DFT results

r²SCAN molecular dynamics gives the recoil ejection of P from the surface of bare GaP(110) (kick along the outward normal to the P atom, which has 3 P-Ga bonds to the surface and lies 0.01 Å below the highest atom, 1.25 nm² cell at 0 K, one trajectory after a recoil of 8.15 eV) a height gained by the phosphorus atom after 7.69 fs of 0.54 Å, a height gained by the phosphorus atom after 16.18 fs of 1.07 Å, a height gained by the phosphorus atom after 24.52 fs of 1.51 Å, a height gained by the phosphorus atom after 36.72 fs of 2.02 Å, a height gained by the phosphorus atom after 51.26 fs of 2.52 Å and a height gained by the phosphorus atom after 70.74 fs of 3.06 Å.